First-principles data

[optB88-vdW on rev-vdW-DF2 geometries] bare Ag(111), ordered monolayer of the phosphonic acid C7H9O3P (R-PO(OH)2 → RPO3H* + ½ H2, R = benzyl), 4.63 molecules per nm², 2 per cell (remark: not checked against measurements; noisy by about 0.05 eV): work function of the uncoated surface = 4.79 eV